Simulation summary

Q: What does HSE give for an N vacancy with added F near the Si₃N₄/Si(001) interface (in the amorphous Si₃N₄, 3.7 Å away from interface 1) (remark: one site in one model; a metastable level; this method missed its lab check)?
A: The (+2/+1) charge transition level above the Si VBM is 1.06 eV.

Q: What does HSE give for a complex of hydrogen with silicon-site phosphorus close to where HfSiO₄ meets (001)-oriented Si (3.2 Å into the silicon from its upper (001) interface with HfSiO₄ (interface 1)) (remark: one site in one model; a metastable level; its depth differs with its charge; this method missed its lab check)?
A: The (+1/0) charge transition level above the Si VBM is 0.13 eV.

Q: What does r²SCAN give for interstitial O near the Si(001)/HfO₂ interface (d = 0.6 Å into Si, interface 2, lower Si (001)/HfO₂, q = +2: bonded to 2 Si, q = 0: bonded to 2 Si) (remark: one site in one model; a metastable level in HSE06; the same calculation in HSE06 missed its lab check)?
A: The (+2/+1) charge transition level above the Si VBM is 0.74 eV.

Task: estimate the HISS result for a regular Si-Si bond with added S near the interface of Si₄O₅N₂ on Si(001) (in the amorphous Si₄O₅N₂, 0.1 Å away from interface 2) (remark: one site in one model; one charge is only metastable; the passivant doesn't stay bonded at the defect; includes a wider rearrangement of the stack; the same calculation in HSE06 missed its lab check).
Answer: (0/-1) charge transition level above the Si VBM 2.58 eV and (0/-2) charge transition level above the Si VBM 1.97 eV

Task: estimate the HSE result for a Si vacancy near the interface of Al2O3 on Si(001) (0.4 Å into the Si from interface 2, the lower (001) face of Si against Al2O3, at a site bonded to 2 O + 2 Si) (remark: one site in one model; one charge is only metastable; includes a wider rearrangement of the stack; the carrier is trapped on other atoms nearby; its rebonding leaves an atom further out short of a bond; not converged with the cell's size; this method missed its lab check).
Answer: (+2/+1) charge transition level above the Si VBM -0.37 eV, depth of the (+2/+1) transition level below the Si conduction band edge 1.50 eV, +2/+1 trap level above the valence band edge of amorphous Al₂O₃ 3.06 eV, (+2/+1) charge transition level below the CBM of amorphous Al₂O₃ 2.38 eV, (+1/0) charge transition level above the Si VBM -0.25 eV and depth of the (+1/0) transition level below the Si conduction band edge 1.38 eV

Q: What does HSE give for substitutional N on the Si sublattice with added H, close to the interface of SiO₂ on Si(001) (model 3) (7.3 Å on the silicon side of interface no. 1) (remark: one site in one model; one charge is only metastable; the passivant doesn't stay bonded at the defect; this method missed its lab check)?
A: The (+1/0) charge transition level above the Si VBM is -0.33 eV.

Task: estimate the TASK result for a silicon vacancy with 3 added hydrogen atoms near the interface of Si₂N₂O on silicon(001) (3.5 Å on the silicon side of interface no. 1) (remark: one site in one model; one charge is only metastable; an unsure charge correction; the same calculation in HSE06 missed its lab check).
Answer: (+3/+2) charge transition level above the Si VBM -0.51 eV